Calculations on Cd<sub>5</sub>Be<sub>3</sub>S<sub>7</sub>Te in Cm with MACE-MPA-0 (machine-learned potential) (remark: without LO-TO splitting) yield a highest-frequency Γ mode without LO–TO splitting of 516 cm⁻¹.

With MACE-MPA-0 (machine-learned potential), we obtain for V<sub>6</sub>GaRh in Pm-3 (remark: without LO-TO splitting) a highest-frequency Γ mode without LO–TO splitting of 178 cm⁻¹.

Calculations on Cd<sub>2</sub>LaAuTe<sub>4</sub> in P2/m with PET-OMat-S (machine-learned potential) (remark: without LO-TO splitting) yield a highest-frequency Γ mode without LO–TO splitting of 148 cm⁻¹.

With EAM (force field), we obtain for Ni<sub>3</sub>Ag<sub>7</sub> in C2/m (remark: without LO-TO splitting) a highest-frequency Γ mode without LO–TO splitting of 199 cm⁻¹.